Task: estimate the r²SCAN result for Y2Ni3RhGa4(100) (P-4m2, #115) (terminated by YNiRhGa2 over YNi2Ga2).
Answer: work function 4.17 eV

Q: What does r²SCAN+rVV10 give for a random alloy of Bi1.889In0.111Se3 (R-3m)?
A: The volume is 28.9 Å³/atom.